First-principles data

According to r2SCAN+D3(BJ), an isolated sheet of monoclinic ZrSSe (space group P2/m) (1 layer) has a cleaving energy of 0.34 J/m^2. According to r2SCAN+D3(BJ), an isolated sheet of rhombohedral ZrSn$_{2}$Se$_{6}$ (space group R-3) (2 layers) has a cleaving energy of 0.31 J/m^2. At the rVV10 level, a sheet of NbMo2S2Se4 (space group Cm) (2 layers) shows a cleaving energy of 0.52 J/m^2. At the PET-OMAD-S+D3(BJ) (machine-learned potential) level, an isolated sheet of trigonal AsSeCl (space group P3m1) (3 layers) shows a cleaving energy of 0.51 J/m^2. At the MACE-MPA-0+D3(BJ) (machine-learned potential) level, a two-dimensional crystal of monoclinic Sb₂SSeTe (space group C2/m) (1 monolayer) shows a cleaving energy of 0.35 J/m^2. According to r2SCAN+D3(BJ), an isolated sheet of orthorhombic InGaS$_{2}$Se (space group Cmc2$_{1}$) (2 layers) has a cleaving energy of 0.30 J/m^2. According to rVV10, an isolated sheet of monoclinic VPt$_{3}$S$_{4}$Se$_{4}$ (space group Pm) (2 layers) has a cleaving energy of 0.55 J/m^2. According to PBEsol+D3(BJ), a sheet of δ-GaSe (space group P63mc) (3 layers) has a cleaving energy of 0.48 J/m^2. According to r2SCAN+D3(BJ), an isolated sheet of rhombohedral Cu$_{2}$MoCl$_{6}$ (space group R-3) (2 layers) has a cleaving energy of 0.32 J/m^2. According to r2SCAN+D3(BJ), a two-dimensional crystal of monoclinic NbWTe₄ (space group Cm) (2 layers thick) has a cleaving energy of 0.48 J/m^2. At the r2SCAN+D3(BJ) level, an isolated sheet of monoclinic TaSn$_{3}$S$_{4}$Se$_{4}$ (space group Pm) (1 layer) shows a cleaving energy of 0.30 J/m^2. At the rVV10 level, an isolated sheet of triclinic ReSTe (space group P-1) (3 layers) shows a cleaving energy of 0.48 J/m^2. At the r2SCAN+D3(BJ) level, an isolated sheet of tetragonal PH$_{4}$I (space group P4/nmm) (2 layers) shows a cleaving energy of 0.86 J/m^2. According to LDA, an isolated sheet of orthorhombic ordered SnS$_{0.5}$Se$_{0.5}$ (space group Pmc2$_{1}$) (2 layers) has a cleaving energy of 0.45 J/m^2. According to HSE06+D3, an isolated sheet of triclinic Re₂SeTe₃ (space group P1̄, triclinic) (1 monolayer) has a cleaving energy of 0.31 J/m^2. According to optB88-vdW, a sheet of Ag2TcBr6 (space group R-3) (2 layers) has a cleaving energy of 0.40 J/m^2.